Computed values

Within HSE06 at r2SCAN's lattice, the chlorine-hydrogen pair (Cl(Se)–Hᵢ) in ZnSe (charge state 0, C_2v symmetry) is found to have an average H–Zn bond length (2 bonds of the defect H, 64-site supercell, single k-point) of 1.702 angstrom and an average Cl–Zn bond length (2 bonds of the defect Cl, 64-site supercell, single k-point) of 2.369 angstrom.